Simulation summary

trigonal Al3Pt2 (space group P-3m1, trigonal)
functional: PBEsol
remark: not checked against measurements
combined area of the spin-up and spin-down Fermi surfaces: 17.9 Å⁻²
average Fermi velocity: 10.3 ×10⁵ m/s
Fermi-level DOS per atom: 0.175 states/(eV atom)

δ-TaN (space group Fm-3m)
functional: HSE06
remark: not checked against measurements; the lattice has imaginary phonons at 295 K in one or more functionals
combined area of the spin-up and spin-down Fermi surfaces: 66.2 Å⁻²
average Fermi velocity: 13.1 ×10⁵ m/s
Fermi-level DOS per atom: 0.337 states/(eV atom)

B20 AlPt (space group P213, cubic)
functional: r2SCAN + SOC
remark: not checked against measurements
combined area of the spin-up and spin-down Fermi surfaces: 7.80 Å⁻²
average Fermi velocity: 5.45 ×10⁵ m/s
Fermi-level DOS per atom: 0.157 states/(eV atom)

rutile iridium dioxide
functional: HSE06
remark: not checked against measurements; this method has a lower state, which isn't used
combined area of the spin-up and spin-down Fermi surfaces: 25.2 Å⁻²
average Fermi velocity: 4.57 ×10⁵ m/s
Fermi-level DOS per atom: 0.378 states/(eV atom)

hexagonal niobium monosulfide (space group P-6m2, hexagonal)
functional: RPBE
remark: not checked against measurements
combined area of the spin-up and spin-down Fermi surfaces: 37.5 Å⁻²
average Fermi velocity: 5.88 ×10⁵ m/s
Fermi-level DOS per atom: 0.690 states/(eV atom)

Li2Pt (space group P6/mmm)
functional: LAK
remark: not checked against measurements; the lattice has imaginary phonons at 295 K in one or more functionals
combined area of the spin-up and spin-down Fermi surfaces: 22.7 Å⁻²
average Fermi velocity: 9.61 ×10⁵ m/s
Fermi-level DOS per atom: 0.215 states/(eV atom)

gold
functional: r2SCAN + SOC
remark: not checked against measurements
combined area of the spin-up and spin-down Fermi surfaces: 35.8 Å⁻²
average Fermi velocity: 13.7 ×10⁵ m/s
Fermi-level DOS per atom: 0.283 states/(eV atom)

cubic ZnAg2Mg (space group Fm-3m, cubic)
functional: RPBE
remark: not checked against measurements
combined area of the spin-up and spin-down Fermi surfaces: 33.4 Å⁻²
average Fermi velocity: 13.5 ×10⁵ m/s
Fermi-level DOS per atom: 0.279 states/(eV atom)

CaAg2Ge2 (space group I4/mmm)
functional: r2SCAN + SOC
remark: not checked against measurements
combined area of the spin-up and spin-down Fermi surfaces: 19.6 Å⁻²
average Fermi velocity: 9.33 ×10⁵ m/s
Fermi-level DOS per atom: 0.270 states/(eV atom)

C11b molybdenum disilicide
functional: RPBE
remark: not checked against measurements
combined area of the spin-up and spin-down Fermi surfaces: 5.55 Å⁻²
average Fermi velocity: 5.96 ×10⁵ m/s
Fermi-level DOS per atom: 0.0815 states/(eV atom)

hcp metallic lead (space group P63/mmc, hexagonal)
functional: HSE06
remark: not checked against measurements; the lattice has imaginary phonons at 295 K in one or more functionals
combined area of the spin-up and spin-down Fermi surfaces: 35.7 Å⁻²
average Fermi velocity: 14.8 ×10⁵ m/s
Fermi-level DOS per atom: 0.489 states/(eV atom)

B2 ZnAu
functional: r2SCAN + SOC
remark: not checked against measurements; the lattice has imaginary phonons at 295 K in one or more functionals
combined area of the spin-up and spin-down Fermi surfaces: 36.5 Å⁻²
average Fermi velocity: 15.3 ×10⁵ m/s
Fermi-level DOS per atom: 0.232 states/(eV atom)

anti-rutile dititanium nitride
functional: PBEsol
remark: not checked against measurements
combined area of the spin-up and spin-down Fermi surfaces: 24.3 Å⁻²
average Fermi velocity: 3.95 ×10⁵ m/s
Fermi-level DOS per atom: 0.471 states/(eV atom)

Cr3Si-type triniobium aluminide
functional: r2SCAN + SOC
remark: not checked against measurements; the lattice has imaginary phonons at 295 K in one or more functionals
combined area of the spin-up and spin-down Fermi surfaces: 37.9 Å⁻²
average Fermi velocity: 2.93 ×10⁵ m/s
Fermi-level DOS per atom: 1.66 states/(eV atom)

cubic SnPd2Li (space group Fm-3m, cubic)
functional: LAK
remark: not checked against measurements; the lattice has imaginary phonons at 295 K in one or more functionals
combined area of the spin-up and spin-down Fermi surfaces: 37.0 Å⁻²
average Fermi velocity: 10.0 ×10⁵ m/s
Fermi-level DOS per atom: 0.363 states/(eV atom)

L10 AuCu (space group P4/mmm, tetragonal)
functional: r2SCAN + SOC
remark: not checked against measurements; the lattice has imaginary phonons at 295 K in one or more functionals
combined area of the spin-up and spin-down Fermi surfaces: 36.9 Å⁻²
average Fermi velocity: 11.7 ×10⁵ m/s
Fermi-level DOS per atom: 0.292 states/(eV atom)